1. ZnRhSr in Imma: PBEsol K0 81 GPa